Calculated properties

compound; space group; functional; result
hexagonal Y3Mg3RhCuGa; #174; DFT-r2SCAN; "average Bader charge of Y 1.52 e; average Bader charge of Mg 1.30 e; average Bader charge of Rh -3.02 e; average Bader charge of Cu -3.03 e; average Bader charge of Ga -2.42 e"
C12H12CoN4O4; C2/c; r2SCAN+rVV10; "B/G 3.02; longitudinal speed of sound 3.72 km s⁻¹; transverse sound velocity 1.79 km s⁻¹; Debye sound velocity v_D 2.01 km s⁻¹; Debye temperature θ_D 281 K; minimum lattice thermal conductivity 0.90 W/m·K"
trigonal Ti3NbGe2C2; #156; DFT-r2SCAN; bulk modulus 176 GPa
C13H16N6O; P-1; r2SCAN+rVV10; formation energy from the elements -0.1 eV per atom
hexagonal KCo2In9; #191; DFT-r2SCAN; magnetization M 0.0 μB per atom
Ca4CuGa; I422; DFT-r2SCAN; "Ca-3d N(E_F) per eV per Ca atom 0.63; Cu-3d N(E_F) per eV per Cu atom 0.049; Ga-4s N(E_F) per eV per Ga atom 0.014; Ga-4p N(E_F) per eV per Ga atom 0.99"
MgZrMn4; F-43m; DFT-r2SCAN; "Zr-4d N(E_F) per eV per Zr atom 0.99; Mn-3d N(E_F) per eV per Mn atom 0.54"
Ra4YIr3O12; R-3m; DFT-r2SCAN; "Ra-6d N(E_F) per eV per Ra atom 0.063; Y-4d N(E_F) per eV per Y atom 0.063; Ir-5d N(E_F) per eV per Ir atom 1.25; O-2p N(E_F) per eV per O atom 0.26"
rhombohedral Sr3Pt8Sn; #160; DFT-r2SCAN; "CIE L* 80; CIELAB a* (+ red, − green) -1; b* coordinate in CIELAB colour space 3; metric chroma C*_ab 3"
CH6N6O5; P-1; r2SCAN+rVV10 shifted to the HSE06 gap; "refractive index n at 40° from [010] (λ = 589 nm) 1.57; index of refraction at 589 nm for light polarized 6° from the c-axis 1.76; n (λ = 589 nm, E at 29° to a) 1.93"
orthorhombic CaIrIn3Ga; #51; DFT-r2SCAN; "number of electrons in occupied 4s states per Ga atom 1.2; centroid of the occupied Ga 4s PDOS (E_F = 0) -6.16 eV; number of electrons in occupied 4p states per Ga atom 2.2; centroid of the occupied Ga 4p PDOS (E_F = 0) -3.23 eV"
orthorhombic K2TlCuBr4; #63; r2SCAN+rVV10; "d_NN(Cu–Br) 2.46 Å; d_NN(K–Br) 3.10 Å; d_NN(Tl–Br) 3.34 Å"
trigonal Cu2ScCrO4; #164; r2SCAN+U; "m_h (∥ ab) 2.3 m_0; hole eff. mass (c direction) 15 m_0"
tetragonal La2AuGa7; #99; DFT-r2SCAN; "average Bader volume of La 23.1 Å3; average Bader volume of Au 25.7 Å3; average Bader volume of Ga 19.0 Å3"
Cu3AgZn2; C2/m; DFT-r2SCAN; "unscreened plasma energy of the conduction electrons 8.27 eV; lowest unscreened intraband plasma energy over electric-field directions 7.36 eV; energy of the lowest plasmon mode 10.20 eV; plasmonic FOM (−Re ε/Im ε) at 633 nm 6.2; solar absorptance of an opaque sample 16 %; visible light transmittance of a 10 nm film 54 %"
tetragonal Sc4Bi2N; #139; DFT-r2SCAN; "wavelength at the reflectance minimum 540 nm; reflectance R(λ_dip) 30 %"
tetragonal KPb2Br5; #140; r2SCAN+rVV10; "elastic constant C11 42.5 GPa; elastic constant C12 20.9 GPa; elastic constant C13 12.9 GPa; elastic constant C33 26.9 GPa; elastic constant C44 10.9 GPa; elastic constant C66 18.8 GPa"
cubic Li6O(AsO4)I; #216; DFT-HSE06; calculated E_g 5.3 eV
tetragonal Y2MgNi; #123; DFT-r2SCAN; ρ × λ (worst axis) 18.9 ×10⁻¹⁶ Ω m²
tetragonal Ta2NiB2; #127; DFT-r2SCAN; "reflectivity at 450 nm 47 %; reflectivity at 550 nm 47 %; reflectivity at 633 nm 48 %; reflectivity at 650 nm 48 %"
orthorhombic K4Sb3; #63; r2SCAN+rVV10; "NN Sb–Sb separation 2.79 Å; d_NN(K–Sb) 3.52 Å"
tetragonal EuThV2O8; #119; DFT-HSE06; calculated E_g 0.4 eV
monoclinic KIn5S8; #12; DFT-r2SCAN; mean atomic volume 24 Å3/atom
monoclinic C5H8NO3PS; #14; r2SCAN+rVV10; "hole mass along an axis tilted 22° from [101] 4.4 m_0; m_h* along b 5.0 m_0"
tetragonal TaNbRhAu; #99; DFT-r2SCAN; "reflectivity at 450 nm 57 %; reflectivity at 550 nm 57 %; reflectivity at 633 nm 53 %; reflectivity at 650 nm 54 %"
orthorhombic CaPdSi; #62; DFT-r2SCAN; "Ca-3d N(E_F) per eV per Ca atom 0.34; Pd-4d N(E_F) per eV per Pd atom 0.25; Si-3p N(E_F) per eV per Si atom 0.68"
trigonal NaLiPtF6; #163; DFT-r2SCAN; mean atomic volume 12 Å3/atom
SmAgSi; P-62m; DFT-r2SCAN; "elastic constant C11 143 GPa; elastic constant C12 52.8 GPa; elastic constant C13 63.9 GPa; elastic constant C33 160 GPa; elastic constant C44 67.0 GPa"
monoclinic ScPaS4; #12; r2SCAN+rVV10; "hole effective mass at 7° from the normal to the ab plane 0.52 m_0; m_h* along b 0.96 m_0; hole mass 7° off the a-axis 3.7 m_0"
tetragonal SrIrZnSn2; #129; DFT-r2SCAN; absorptive part ε_2 of the interband dielectric function averaged from 800 to 2500 nm 26
Ag4Au3In; Immm; DFT-r2SCAN; "average Bader volume of Ag 16.5 Å3; average Bader volume of Au 20.2 Å3; average Bader volume of In 16.1 Å3"
tetragonal Ta4FeB; #124; DFT-r2SCAN; magnetization M 0.0 μB per atom